Ag7Al (Fm-3m), Si substituting for Al, 1 in 4
functional: r²SCAN
remark: doubtful
substitutional energy: 1.0 eV

Cu2NiZn3 (P-3m1), (10-10) facet, 10.6 Å thick layer
functional: r²SCAN
surface formation energy: 1.6 J/m²

S3SeSnZr (Pmn2_1), two-dimensional crystal, 1-layer-thick film
functional: rVV10
remark: doubtful: the gap is so narrow that the bands may be crossed or inverted
calculated minimum vertical band gap: 0.704 eV

AgAuCa6 (I4/mmm), (100) facet, 7.8 Å thick layer
functional: HSE06
remark: doubtful: it includes the strain energy of another functional's geometry
surface formation energy: 0.5 J/m²